reaction cod* + O* → cyclo[CH2CH2CHCHCH2CHCHCH]* + OH* on Rh(111), cod: 1,5-cyclooctadiene
functional: r²SCAN+rVV10//rev-vdW-DF2
remark: not checked against measurements; the slab's lower magnetic state isn't used
ΔE_rxn (species adsorbed separately): -0.41 eV

OH-terminated amorphous HfO2 (6.7 OH nm⁻²), reaction C5H9O2* + H* → tBuCOOH at a full inhibitor layer of pivalic acid (bound by tBuCOOH + OH* → C5H9O2* + H2O; 3.3 per nm²), 1.19 nm² cell
functional: r²SCAN+rVV10
remark: this method missed its lab check on layers' densities and losses; one patch of a glass that a learned potential made
overall reaction energy to the desorbed, non-interacting products: 2.52 eV

the reaction AlH2(dmap)* → AlH2* + dmap* on Al/Ni-terminated NiAl(110), dmap: 1-dimethylamino-2-propoxide
functional: r²SCAN+rVV10//rev-vdW-DF2
remark: this method puts whole depositions too far uphill
ΔE_rxn (species adsorbed separately): 0.79 eV

bare (110) face of tungsten, reaction BuNH2 → C4H10N* + H* (by N-H scission; BuNH2 = butylamine), 1.13 nm² cell
functional: rev-vdW-DF2//r²SCAN+rVV10
remark: not checked against measurements
ΔE, separated reactants → adsorbed products: -2.35 eV

decomposition of chemisorbed or physisorbed AlClF to surface-bound AlCl and F on Al/Ir-terminated IrAl(110)
functional: optB88-vdW//rev-vdW-DF2
remark: this method puts whole depositions too far uphill
ΔE_rxn (species adsorbed separately): 0.81 eV

NH2/OH/NH-terminated a-Si2N2O (1.7, 3.4 and 3.4 groups/nm², respectively), etch step (*NH)(*O)SiF2 + HF(g) + H2O(g) → (*O)SiF3···*NH2 + H2O(g) (HF adding across the Si-N back bond, with H2O as the proton's relay; once the site has reacted with 1 HF), at the Si that starts bonded to F at 1.58, F at 1.60, O at 1.62 and N at 1.68 Å, 1.18 nm² cell
functional: RPBE//r²SCAN+rVV10
remark: not checked against measurements; its edge-sharing tetrahedra may be unusually reactive; one patch of a glass that a learned potential made; one site of one small amorphous model; other bonds change too; the surface is metastable, as it has a lower form
ΣE(isolated products) − ΣE(isolated reactants): -0.22 eV
E(adsorbed products) − E(separated reactants): -0.47 eV
desorption energy E_des of the volatile product: 0.25 eV

otherwise clean GaN(10-10) surface, reaction SiH3* + H* → SiH2* + H2(g) (elimination from an adsorbed fragment; the group's H leaves with the other site's H) at two bonded surface atoms (Ga-H and N-SiH3), 1.32 nm² cell
functional: RPBE//r²SCAN+rVV10
remark: not checked against measurements
energy change of reaction, final state = separated products: 1.91 eV
ΔEr to the adsorbed product state, prior to desorption: 1.90 eV
desorption energy of the gas-phase product: 0.01 eV

the reaction CNC(CH3)NCHO* → CNC(CH3)NCO* + H* on Ir(111)
functional: RPBE//rev-vdW-DF2
remark: not checked against measurements
ΔE_rxn (species adsorbed separately): -0.27 eV